| Compound | Space group | Case | Functional | Remark | Result |
|---|---|---|---|---|---|
| InAgPdFe | F-43m | at 4 GPa | SCAN | - | magnetic moment 0.81 μB per atom |
| ScGaCu₂Se₄ | I-4 | - | PET-OMat-S (machine-learned potential) | without LO-TO splitting | highest zone-center phonon 271 cm⁻¹ |
| Al₂W | Cmmm | - | DFT-PBE | - | density of states within about 0.2 eV of the Fermi level 0.573 states/eV per atom |
| ZnCd₂Te₃ | Cmc2₁ | -1% biaxial strain in the (010) plane | DFT-PBE | - | calculated smallest direct gap 0.776 eV |
| Co₂Mn₂N | P4/mmm | +1% biaxial strain in the (110) plane | DFT (r2SCAN) | - | magnetic moment 1.92 μB per atom |
| Al₂Ni | P2₁/m | +1.12% shear strain between [100] and [010] | revPBE | - | density of states within about 0.2 eV of the Fermi level 0.471 states/eV per atom; energy relative to the unstrained cell 0.173 meV/atom; shear stress 0.360 GPa |
| Cd₄TeSSe₂ | P3m1 | +1.5% biaxial strain in the (0001) plane | PET-MAD-S 1.6 (machine-learned potential) | - | energy relative to the unstrained cell 3.090 meV/atom; mean in-plane stress, positive in tension 1.101 GPa |
| BaCaSn2O6 | P4/mmm | - | DFT (LDA) | - | formation energy -2.52 eV per atom |